Simulation summary

vdW-DF2 gives Sn2Cd3SSe4 [R3m, No. 160] an electronic density of states near the Fermi level (within about 0.2 eV) of 0.082 states/eV per atom.